Calculated properties

Formula, Space group, System, Theory, Exfoliation energy per unit area from dispersion-uncorrected HSE06 [meV Å⁻²]
rhombohedral bismuth telluride, -, "scheme: MBD-FI, parts: layers", HSE06 without dispersion (on r2SCAN+rVV10's structures), 1.5
SiB2CS2, "R3m, rhombohedral", "scheme: MBD, parts: layers", HSE06 without dispersion (on r2SCAN+rVV10's structures), -3.3
1T-VSe2, P-3m1, "scheme: MBD-FI, parts: layers", HSE06 without dispersion (on r2SCAN+rVV10's structures), -3.1